Calculated properties

trigonal InNbHfC (space group P-3m1) was studied in r²SCAN, where its length of lattice vector a equals 3.247 Å and its cell length c equals 14.61 Å.
In substituting for Pd (site 1 of 3) in Co4Pd3Ni3 (space group P3m1) (16.7% In) was studied in GGA-PBEsol, where its length of lattice vector a equals 2.615 Å, its cell length c equals 20.49 Å, its avg. dopant–NN distance (12 neighbors) equals 2.666 Å and its change in cell volume per atom equals 2.229 %.